DFT-r2SCAN gives Se substituting for S in Pd3In2S2 [R-3m] (1 in 8) a DOS within ~0.4 eV of E<sub>F</sub> of 0.416 states/eV per atom.

HISS predicts that Mn substituting for Pt in Pt2CuAl [P4/mmm] (1 in 16) has a DOS within ~0.4 eV of E<sub>F</sub> of 0.172 states/eV per atom, a spin polarisation in the vicinity of the Fermi level of -6.53 %, a total magnetic moment per cell of 4.613 Bohr magnetons and a maximum atom-resolved spin moment of 4.421 Bohr magnetons.

DFT-r2SCAN gives 6H-BaFeO3 [P63/mmc] a DOS within ~0.4 eV of E<sub>F</sub> of 0.233 states/eV per atom, a spin polarisation in the vicinity of the Fermi level of -90.78 % and a maximum atom-resolved spin moment of 3.766 Bohr magnetons.

DFT (LDA) gives scandium platinum germanide (ScPtGe) [Pnma, no. 62] a DOS within ~0.4 eV of E<sub>F</sub> of 0.446 states/eV per atom.

DFT-HSE06 gives YFe<sub>4</sub>Ni<sub>8</sub> intermetallic [C2/m, no. 12] a DOS within ~0.4 eV of E<sub>F</sub> of 0.222 states/eV per atom, a spin polarisation in the vicinity of the Fermi level of 8.24 % and a maximum atom-resolved spin moment of 3.320 Bohr magnetons.

DFT-PBEsol predicts that a substitutional Ga impurity at the In site in fluorite-type In<sub>2</sub>Pt (doped with 2.5% gallium) has a DOS within ~0.4 eV of E<sub>F</sub> of 0.389 states/eV per atom.

HISS gives Ga<sub>4</sub>InP<sub>2</sub>Sb<sub>3</sub> [R3m, no. 160] a DOS within ~0.4 eV of E<sub>F</sub> of 0.016 states/eV per atom.

HSE03 predicts that Hg substituting for Au in Pd3AuBi6Sb2 [R-3] (1 in 4) has a DOS within ~0.4 eV of E<sub>F</sub> of 0.403 states/eV per atom.

DFT-PBEsol predicts that a neutral Pd vacancy (site 4 of 5) in ZrPd14Bi [P4/mmm] (32-atom cell) has a DOS within ~0.4 eV of E<sub>F</sub> of 1.008 states/eV per atom.

DFT-r2SCAN predicts that a neutral Cu vacancy (site 1 of 5) in CoAgCu5 [I4mm] (35-atom cell) (remark: doubtful: the cells may be in different spin or electronic states, so their differences needn't come from the stated change) has a DOS within ~0.4 eV of E<sub>F</sub> of 0.380 states/eV per atom, a spin polarisation in the vicinity of the Fermi level of -28.86 %, a total magnetic moment per cell of 9.367 Bohr magnetons and a maximum atom-resolved spin moment of 1.933 Bohr magnetons.

r2SCAN+rVV10 gives a substitutional Ni impurity at the Co site in CoCu<sub>2</sub>Al<sub>2</sub> intermetallic [I4mm, no. 107] (1-in-5 replacement) a DOS within ~0.4 eV of E<sub>F</sub> of 0.372 states/eV per atom, a spin polarisation in the vicinity of the Fermi level of -16.54 %, a total magnetic moment per cell of 3.786 Bohr magnetons and a maximum atom-resolved spin moment of 1.087 Bohr magnetons.

r2SCAN+rVV10 predicts that vanadium niobium tantalum oxide (VNb<sub>2</sub>TaO<sub>8</sub>) [P2/m, no. 10] has a DOS within ~0.4 eV of E<sub>F</sub> of 0.327 states/eV per atom, a spin polarisation in the vicinity of the Fermi level of 64.25 % and a maximum atom-resolved spin moment of 1.964 Bohr magnetons.

DFT-r2SCAN gives a neutral Hf vacancy (site 1 of 2) in Hf3Ta2NbC6 [P-3m1] (36-atom cell) a DOS within ~0.4 eV of E<sub>F</sub> of 0.228 states/eV per atom.

BEEF-vdW gives manganese vanadium tin selenide (MnVSn<sub>2</sub>Se<sub>8</sub>) [P-1, no. 2] (remark: not the ground state; doubtful: it relaxed to a cell whose proportions differ from the given one's by over 8%) a DOS within ~0.4 eV of E<sub>F</sub> of 0.541 states/eV per atom, a spin polarisation in the vicinity of the Fermi level of 46.39 % and a maximum atom-resolved spin moment of 3.145 Bohr magnetons.

DFT (LDA) predicts that MoAl<sub>5</sub> intermetallic [P6<sub>3</sub>22, no. 182] has a DOS within ~0.4 eV of E<sub>F</sub> of 0.200 states/eV per atom.

r2SCAN+rVV10 predicts that a substitutional Pt impurity at the Al site in Heusler AlRu<sub>2</sub>Nb (1-in-8 replacement) has a DOS within ~0.4 eV of E<sub>F</sub> of 0.346 states/eV per atom.

BLYP predicts that Y<sub>3</sub>Zn<sub>11</sub> intermetallic [C2/m, no. 12] has a DOS within ~0.4 eV of E<sub>F</sub> of 0.476 states/eV per atom.

DFT-PBEsol gives a neutral Ge antisite on the Cr site in CrGeO<sub>4</sub> [I4<sub>1</sub>md, no. 109] (36 atoms per supercell) a DOS within ~0.4 eV of E<sub>F</sub> of 0.202 states/eV per atom, a spin polarisation in the vicinity of the Fermi level of 99.83 %, a total magnetic moment per cell of 10 Bohr magnetons and a maximum atom-resolved spin moment of 1.781 Bohr magnetons.

r2SCAN+SOC predicts that Au<sub>5</sub>Ag<sub>4</sub>Zn<sub>4</sub> intermetallic [P-1, no. 2] (remark: doubtful) has a DOS within ~0.4 eV of E<sub>F</sub> of 0.299 states/eV per atom.

GFN1-xTB (tight binding) gives Se substituting for S (site 1 of 4) in TiMo2TaS8 [P-6m2] (12.5% Se) (remark: doubtful: it relaxed to a cell whose proportions differ from the given one's by over 8%) a DOS within ~0.4 eV of E<sub>F</sub> of 0.499 states/eV per atom.

r2SCAN+rVV10 gives MoCrY<sub>2</sub>CSi<sub>2</sub> [Cm, no. 8] a DOS within ~0.4 eV of E<sub>F</sub> of 0.373 states/eV per atom.

DFT-HSE06 predicts that a neutral Ti vacancy in Ta2TiC2Si [I4mm] (30-atom cell) has a DOS within ~0.4 eV of E<sub>F</sub> of 0.323 states/eV per atom.

r2SCAN+SOC gives a neutral vacant Ir site (next to 1 Ir, 3 Mg and 8 Zn) in Mg<sub>2</sub>Ir<sub>3</sub>Zn<sub>6</sub> intermetallic [C2/m, no. 12] (33 atoms per supercell) a DOS within ~0.4 eV of E<sub>F</sub> of 0.362 states/eV per atom.

DFT-HSE06 gives a neutral Au vacancy (next to 6 Ag and 7 Au) in PtAu8Ag6 [R-3] (30-atom cell) a DOS within ~0.4 eV of E<sub>F</sub> of 0.226 states/eV per atom.

DFT-PBEsol gives a substitutional Cd impurity at the Au site (4-fold site) in lanthanum palladium gold germanide (La<sub>2</sub>PdAu<sub>3</sub>Ge<sub>4</sub>) [C222, no. 21] (1-in-9 replacement) a DOS within ~0.4 eV of E<sub>F</sub> of 0.400 states/eV per atom.

OFR2 gives Y<sub>6</sub>AgAuZn<sub>4</sub> intermetallic [I4/mmm, no. 139] a DOS within ~0.4 eV of E<sub>F</sub> of 0.749 states/eV per atom and a formation energy referenced to the P4/mmm phases of Y<sub>3</sub>AgZn<sub>2</sub> and Y<sub>3</sub>AuZn<sub>2</sub> of -1.210 meV/atom.

DFT-PBEsol gives CrRhPt<sub>14</sub> intermetallic [P4/mmm, no. 123] a DOS within ~0.4 eV of E<sub>F</sub> of 1.365 states/eV per atom, a spin polarisation in the vicinity of the Fermi level of 14.35 % and a maximum atom-resolved spin moment of 2.427 Bohr magnetons.

PBEsol+SOC gives NbAu<sub>5</sub> intermetallic [P2/m, no. 10] a DOS within ~0.4 eV of E<sub>F</sub> of 0.771 states/eV per atom.

BLYP predicts that a substitutional In impurity at the Pd site in Y<sub>3</sub>Pd<sub>2</sub>Al<sub>7</sub> intermetallic [R-3m, no. 166] (1-in-8 replacement) has a DOS within ~0.4 eV of E<sub>F</sub> of 0.466 states/eV per atom.

DFT-r2SCAN gives Ga substituting for V in Fr2VBr6 [Fm-3m] (1 in 4) (remark: doubtful: the cells may be in different spin or electronic states, so their differences needn't come from the stated change) a DOS within ~0.4 eV of E<sub>F</sub> of 0.593 states/eV per atom and a spin polarisation in the vicinity of the Fermi level of 27.75 %.

r2SCAN+D4 gives ZnAl5S8 [I-4m2] a DOS within ~0.4 eV of E<sub>F</sub> of 0.164 states/eV per atom.

BEEF-vdW predicts that a substitutional Ti impurity at the Ir site in pyrite-type iridium dioxide (1-in-16 replacement) has a DOS within ~0.4 eV of E<sub>F</sub> of 0.581 states/eV per atom.